Calculated properties

crystal  symmetry  case  theory  remark  result
BaMg3GeN4  #8  -  r2SCANh  without LO-TO splitting  ω_max(Γ) 754 cm⁻¹
Au6Cd8Al  R-3  (2-1-13) surface  DFT-r2SCAN  -  work function Φ 4.2 eV